DFT results

| Compound | System | Method | Remark | Energy barrier for migration along [-101] of the pair formed by Cl on a Cu site and a Cu vacancy [eV] | Energy barrier for migration along [1-21] of the pair formed by Cl on a Cu site and a Cu vacancy [eV] | Migration energy of the Cl interstitial or interstitialcy along [-101] [eV] | Migration energy of the Cl interstitial or interstitialcy along [1-21] [eV] |
|---|---|---|---|---|---|---|---|
| Cl diffusion along the coincidence interface of Cu(111) with bcc Ta(110) | 14:10 coincidence cell, rotation angle 10.2°, Ta strained by 3.1% and -2.7% | RPBE | the same calculation in r2SCAN missed its lab check; an idealized interface | 1.93 | 1.93 | 1.67 | 1.67 |